Simulation summary

* rhombohedral AlGeTe in R-3m, n-type carriers: HSE06 + SOC Seebeck coefficient at 300 K (doping 1e+18 per cm³) -274 μV/K, Seebeck coefficient at 300 K (doping 1e+19 per cm³) -158 μV/K, Seebeck coefficient at 300 K (doping 1e+20 per cm³) -100 μV/K, Seebeck coefficient at 300 K (doping 1e+21 per cm³) -36 μV/K
* triclinic C6H4CuN5 in P-1, hole transport: HSE06 + SOC (remark: The holes are so heavy that they may hop rather than move in bands, which the calculation assumes) Seebeck coefficient at 300 K (doping 1e+18 per cm³) 719 μV/K, Seebeck coefficient at 300 K (doping 1e+19 per cm³) 520 μV/K, Seebeck coefficient at 300 K (doping 1e+20 per cm³) 322 μV/K, Seebeck coefficient at 300 K (doping 1e+21 per cm³) 129 μV/K
* rhombohedral Cs4PbCl6 in R-3c, n-type carriers: r²SCAN + SOC (remark: The electrons are so heavy that they may hop rather than move in bands, which the calculation assumes) Seebeck coefficient at 300 K (doping 1e+18 per cm³) -692 μV/K, Seebeck coefficient at 300 K (doping 1e+19 per cm³) -493 μV/K, Seebeck coefficient at 300 K (doping 1e+20 per cm³) -294 μV/K, Seebeck coefficient at 300 K (doping 1e+21 per cm³) -89 μV/K
* tetragonal Ba2Ag2TeSF2 in P4mm, hole transport: r²SCAN + SOC Seebeck coefficient at 300 K (doping 1e+18 per cm³) 510 μV/K, Seebeck coefficient at 300 K (doping 1e+19 per cm³) 313 μV/K, Seebeck coefficient at 300 K (doping 1e+20 per cm³) 126 μV/K, Seebeck coefficient at 300 K (doping 1e+21 per cm³) 47 μV/K